First-principles data

splitting of SiH3OC(CH3)(CHC(CH3)(O))* on Mo(321) into co-product adsorbates acetylacetonate (acac*) and SiH3*, acac: acetylacetonate | rev-vdW-DF2 (remark: not checked against measurements; a lower, chelated state may have been missed) | reaction energy with each species adsorbed separately -1.46 eV
Si28B6P4O75 glass (a borophosphosilicate with Si, B and P in the atomic proportions 14:3:2), reaction B-O + H2 → B-H + H-O of one molecule with one B-O bond, attack on B in one BO3 unit, breaking a representative 1.37 Å bond to the O that bridges 1 B and 1 Si at 138° | rev-vdW-DF2 on r2SCAN+rVV10 geometries (remark: the same calculation in r2SCAN+rVV10 missed its lab check on reaction energies; the glass is a bond-switching model) | energy of reaction from the separated gas molecule and glass, negative when energetically favored 0.95 eV
CHNH* → HCN* + H* on Al/Ni-terminated NiAl(110) | RPBE//rev-vdW-DF2 (remark: not checked against measurements) | reaction energy with each species adsorbed separately 0.29 eV
amorphous Ta2O5 with 4.7 OH per nm², reaction [C4H12NSi]* + Ru(tmm)(CO)3 → [C4H12NSi]Ru(tmm)(CO)2* + CO (Ru(tmm)(CO)3 = tricarbonyl(trimethylenemethane)ruthenium) at a full inhibitor layer of bis(dimethylamino)dimethylsilane (bound by SiMe2(NMe2)2 + H* → SiC4H12N* + C2H7N; 3.1 per nm²), less one molecule per cell,, 1.27 nm² cell | HSE06-D3(BJ)//r2SCAN+rVV10 (remark: not checked against measurements; one patch of a glass that a learned potential made; the slab has a lower form) | ΔEr for forming the adsorbed products from the non-interacting reactants 0.77 eV | ΔE, separated reactants → separated products 0.78 eV
Al(N(CH3)2)3Br* decomposition to Al(N(CH3)2)3* + Br* on the Al termination of Al3Ta(110) | RPBE//rev-vdW-DF2 (remark: this method puts whole depositions too far uphill) | reaction energy with each species adsorbed separately -0.67 eV
Cu (111), bare, reaction Ru(EtCp)(NC4H4) → Ru(EtCp)* + NC4H4* (Ru(EtCp)(NC4H4) = (ethylcyclopentadienyl)(pyrrolyl)ruthenium), 0.88 nm² periodic slab model | rev-vdW-DF2//r2SCAN+rVV10 (remark: not checked against measurements) | ΔEr for forming the adsorbed products from the non-interacting reactants -0.68 eV
surface step C2H4* + O* → CH2CH* + OH* on the (211) face of rhodium | r2SCAN+rVV10//rev-vdW-DF2 (remark: not checked against measurements; the slab's lower magnetic state isn't used) | reaction energy with each species adsorbed separately -0.17 eV
Ir(CO)_ads → Ir_ads + CO_ads on iridium (211) | optB88-vdW//rev-vdW-DF2 (remark: this method puts whole depositions too far uphill) | reaction energy with each species adsorbed separately -0.03 eV
cyclo[CCH(O)CHCHCHCH]* → cyclo[CCCH(O)CHCHCH]* + H* on Ru(10-11) | rev-vdW-DF2 (remark: not checked against measurements) | reaction energy with each species adsorbed separately -0.05 eV
surface reaction SiHI* → SiH* + I* on the Si-terminated IrSi(011) surface (axes b < a < c) | r2SCAN+rVV10//rev-vdW-DF2 (remark: not checked against measurements) | reaction energy with each species adsorbed separately 0.09 eV
a-SiCN:H with 39 at.% H (modeled as Si36N22C28H54), reaction Si-N + NH3 → Si-NH2 + H-N of one molecule with one Si-N bond, one representative bond, length 1.77 Å, reacting Si center with 1 N and 3 C neighbors, departing N with 3 Si at 113° and 119° relative to the bond | PBE0-D3(BJ) on r2SCAN+rVV10 geometries (remark: the same calculation in r2SCAN+rVV10 missed its lab check on reaction energies; the glass is a bond-switching model) | energy of reaction from the separated gas molecule and glass, negative when energetically favored 1.20 eV
the reaction NH2* → NH* + H* on Si-terminated tetragonal MoSi2(112) precovered with 9.7 N per nm², 1.24 nm² cell | optB88-vdW//rev-vdW-DF2 (remark: not checked against measurements; the surface itself rearranges; the layer rearranges into a lower form than its reference; the layer has a lower arrangement that the search missed; may include a further rebuilding of the surface) | reaction energy with each species adsorbed separately -0.49 eV
α-cristobalite SiO2(101) with 4.9 OCH3 per nm², reaction BuSH → SBu* + H* (by S-H scission, opening one of the surface's Si-O bonds; BuSH = butanethiol), 1.63 nm² cell | HSE06-D3(BJ)//r2SCAN+rVV10 (remark: not checked against measurements) | reaction energy from the separated reactants to the adsorbed products, with the surface annealed 1.04 eV
reaction SiC* → C* + Si* on Ni-terminated δ-Ni2Si(100) (axes b < a < c) | r2SCAN+rVV10//rev-vdW-DF2 (remark: not checked against measurements; the surface itself rearranges) | reaction energy with each species adsorbed separately -0.05 eV
(0001) face of beta-Si3N4 carrying 6.0 NH2 and 6.0 NH groups per square nanometer, etch step (*N)2GeF2 + H2O(g) → (*N)GeF2(OH) + *NH (H2O breaking the Ge-N back bond; once the site has reacted with 1 HF; Ge in place of the reacting Si atom; the site also has a dative bond to *NH2), lateral cell size: 1.50 nm² | r2SCAN+rVV10 (remark: not checked against measurements; other bonds change too) | net energy change from non-interacting reactants to product at the preferred site among those tested -0.60 eV
Ge(001)-(2×1) with no spectator adsorbates around the reaction site, reaction BH* → B* + H* (decomposition of an adsorbed fragment; the group's H moves to a surface Ge atom that is bonded to its site) bridging neighbouring atoms of two dimers in one row (Ge and Ge), 2.56 nm² simulation cell | RPBE//r2SCAN+rVV10 (remark: not checked against measurements; other bonds change too; the surface rearranged as it relaxed) | energy change of the reaction 0.91 eV